At the mBJ level, tetragonal ordered Ba0.5Ca0.5Hf0.5Zr0.5O3 in I-4 shows an electron band mass of 1.32 m₀.